First-principles data

Calculations on Ni2Mg3Si4 (space group C2/m) with DFT (r2SCAN) (remark: metallic, and in good metals electrons carry most of the heat) yield a B/G of 2.78, a longitudinal wave speed cL of 6.32 km/s, a shear-wave speed cs of 3.12 km/s, an average acoustic velocity of 3.50 km/s, a Debye temperature (ΘD) of 419 K and a κ_min of 1.1 W/mK.
Calculations on LaAsSe (space group Cmce) with r2SCAN+rVV10 yield an enthalpy of formation of -1.8 eV atom⁻¹.
With DFT (r2SCAN), we obtain for K2GePoO6 (space group R3) an electron effective mass m* of 0.65 mₑ.
With r2SCAN+rVV10, we obtain for (H3O)I·2H2O (space group Cc) an electron effective mass m* of 0.35 mₑ.
Calculations on GaSi3C3N (space group Pm) with DFT (r2SCAN) yield an elastic shear modulus of 176 GPa, a Young modulus of 418 GPa, a ν of 0.18, a mass per unit volume of 4.03 g/cm³, a bulk modulus of 221 GPa and a universal elastic anisotropy (AU) of 0.17.
With r2SCAN + SOC, we obtain for KAuO2 (space group Cmcm) a r2SCAN-calculated gap including spin-orbit effects of 1.92 eV.
With r2SCAN shifted to the HSE06 gap + SOC, we obtain for KTlBeBr4 (space group P21/m) a refractive index in the long-wavelength limit of 1.90, an optical permittivity ε_opt of 3.62, a RI at 589 nm of 1.96, a long-wavelength birefringence of 0.036, an optical anisotropy Δn (589 nm) of 0.042 and an Abbe's number of 24.
With DFT (r2SCAN), we obtain for SrAu4ZnIn (space group I-4m2) a dNN(Zn–In) of 2.76 Å, a distance between nearest gold atoms of 2.80 Å and a dNN(Sr–Au) of 3.08 Å.
Calculations on KSbO3-type potassium bismuthate with DFT (r2SCAN) yield an enthalpy of formation of -1.3 eV atom⁻¹.
Calculations on PdAg2Br4 (space group Cmce) with r2SCAN+rVV10 yield an a-axis hole effective mass of 0.52 mₑ, a mh* along c of 0.98 mₑ and a hole effective mass along [010] of 1.1 mₑ.
With DFT (r2SCAN), we obtain for Ag4MgP2 (space group R-3m) a mean atomic volume of 18 Å³/atom.
Calculations on LiTlMgBr4 (space group P21/m) with r2SCAN+rVV10 yield a mean atomic volume of 29 Å³/atom.
With r2SCAN+rVV10, we obtain for C14H11Br2N3O2 (space group P-1) an electron occupation of the 2p subshell per nitrogen atom of 3.3, a normalized first moment of the occupied N 2p projected density of states about the VBM of -4.02 eV, an electron occupation of the 4p subshell per bromine atom of 5.0 and a normalized first moment of the occupied Br 4p projected density of states about the VBM of -2.55 eV.
With r2SCAN+rVV10, we obtain for Hg2CuLiBr6 (space group P1) an average Bader volume per Li atom of 3.9 Å³, an average Bader volume per Cu atom of 13.8 Å³, an average Bader volume per Hg atom of 21.7 Å³ and an average Bader volume per Br atom of 33.6 Å³.
With r2SCAN+rVV10, we obtain for Bi4PtPdSr2 (space group Amm2) an electron occupation of the 4d subshell per palladium atom of 9.4, an occupied Pd 4d band centre relative to EF of -3.28 eV, an electron occupation of the 5d subshell per platinum atom of 9.1, an occupied Pt 5d band centre relative to EF of -3.40 eV, an electron occupation of the 6s subshell per bismuth atom of 1.8 and an occupied Bi 6s band centre relative to EF of -11.27 eV.
Calculations on MnCaSiO4 (space group Cmcm) with r2SCAN+U yield an elastic shear modulus of 48.1 GPa, a Young modulus of 128 GPa, a ν of 0.33, a mass per unit volume of 3.58 g/cm³, a bulk modulus of 119 GPa and a universal elastic anisotropy (AU) of 1.6. Experimentally, MnCaSiO4 (glaucochroite, Pnma) has a density of 3.48 g/cm³.
Calculations on the 237Np Mössbauer spectrum of AuNi4Np (space group F-43m) with DFT (r2SCAN) yield a Np isomer shift δ (vs. NpAl2) of -15 mm/s.
With r2SCAN+U+rVV10 shifted to the HSE06 gap, we obtain for CoBeI4 (space group I-4) a refractive index for 589 nm light polarised normal to the c axis of 2.14 and a refractive index nc at 589 nm of 2.15.
Calculations on CaYTe2 (space group R-3m) with r2SCAN+rVV10 yield a calculated band gap with SOC of 0.00 eV.
Calculations on Ca3Pd4In7 (space group C2/m) with DFT (r2SCAN) yield an electron occupation of the 4d subshell per palladium atom of 9.4, an occupied Pd 4d band centre relative to EF of -3.12 eV, an electron occupation of the 5s subshell per indium atom of 1.2, an occupied In 5s band centre relative to EF of -5.66 eV, an electron occupation of the 5p subshell per indium atom of 2.3 and an occupied In 5p band centre relative to EF of -2.81 eV.
With DFT (r2SCAN), we obtain for Cr2CoNi (space group Pmmm) a μ_0M_s of 0.30 T and a DOS spin polarization at EF of -9 %.
With r2SCAN+U, we obtain for FeSn3(PO4)6 (space group R3) an E above hull of 102 meV per atom, a mass per unit volume of 3.45 g/cm³ and a ΔEf with SOC of -2.092 eV atom⁻¹.
Calculations on NiTlNaF6 (space group P-31c) with r2SCAN+U yield an average Bader charge of Na of 0.92 e, an average Bader charge of Tl of 1.93 e, an average Bader charge of Ni of 1.49 e and an average Bader charge of F of -0.72 e.
Calculations on Cu4HfSc3 (space group R-3m) with DFT (r2SCAN) yield a Drude plasma energy ħΩ_p of 4.38 eV, an rms Fermi velocity ⟨v_F²⟩^(1/2) of 4.20 ×10⁵ m/s, a ρλ of 11.4 ×10⁻¹⁶ Ω m², a minimum unscreened plasma frequency of 4.29 eV, a max. plasma freq. of 4.42 eV and a best-axis ρλ of 11.2 ×10⁻¹⁶ Ω m².
With DFT (r2SCAN), we obtain for InYBa (space group P4/nmm) a reflectance at 450 nm of 45 %, a reflectance at 550 nm of 48 %, a reflectance at 633 nm of 48 % and a reflectance at 650 nm of 49 %.
With DFT (r2SCAN), we obtain for PdTh (space group Pnma) an average Bader charge of Th of 1.50 e and an average Bader charge of Pd of -1.50 e.
Calculations on Cr3W (space group Fm-3m) with DFT (r2SCAN) yield a g(EF) of 0.20 per eV per atom.
With DFT (r2SCAN), we obtain for AlNiP (space group F-43m) an average Bader volume per Ni atom of 15.4 Å³, an average Bader volume per Al atom of 5.2 Å³ and an average Bader volume per P atom of 19.4 Å³.
With r2SCAN shifted to the HSE06 gap, we obtain for BaAgScS3 (space group Pnma) a calculated absorption threshold measured from the band-gap energy of 0.70 eV, a direct-transition absorption onset at α = 10 × 10⁴ cm⁻¹ of 3.20 eV, a direct absorption coefficient at 589 nm of 0.34 per μm and an ideal PCE at 0.5 μm absorber thickness (direct transitions only) of 11.6 %.
Calculations on RbBe2VF8 (space group R-3) with r2SCAN+U yield an average Bader volume per Rb atom of 27.2 Å³, an average Bader volume per Be atom of 1.3 Å³, an average Bader volume per V atom of 7.7 Å³ and an average Bader volume per F atom of 15.3 Å³.
With r2SCAN+rVV10, we obtain for TlInAt2 (space group R-3m) an electron effective mass for density of states calculations of 0.55 mₑ, a 300 K effective density of conduction-band states NC of 1e+19 cm^-3, an energy distance from the lowest conduction band to the next of 1.44 eV, a valence-band hole effective mass of 0.28 mₑ, a hole density-of-states effective mass of 0.61 mₑ and a Nv at 300 K of 1.2e+19 cm^-3.
Calculations on V6SnO12 (space group R-3) with r2SCAN+U yield a dNN(V–O) of 1.96 Å and a dNN(Sn–O) of 2.03 Å.